First-principles data

DFT-PBE gives a sheet of KI (on the lattice of TlI) a calculated minimum direct energy gap of 4.162 eV.